1. Ta2NiP (001) surface (space group P21/m), Ta-terminated, with P beneath: r2SCAN surface energy 2.9 J/m2